First-principles data

Task: estimate the r²SCAN result for Y3InO (space group Pm-3m).
Answer: V/N 21.7 Å^3/atom

Experiment gives unstrained ZnO (wurtzite, P63mc) a band gap of 3.4 eV (300 K).
Q: What does r2SCAN50 give for B1 ZnO (+1% uniaxial strain along [001])?
A: The calculated minimum direct band gap is 7.785 eV, the strain energy E_s is 0.530 meV/atom and the uniaxial normal stress (compression negative) is 1.792 GPa.

Task: estimate the PET-OMAD-S (machine-learned potential) result for Ag₂HgSnS₂Se₂ (space group Fmm2, orthorhombic) (+2.4% biaxial strain in the (001) plane, other dimensions held).
Answer: lowest zone-centre optic mode frequency (negative when imaginary) 28.29 cm-1

Q: What does HISS give for SrCuAgGeS3Se (space group P1) (remark: without LO-TO splitting)?
A: The highest optical phonon frequency at Γ is 420 cm-1.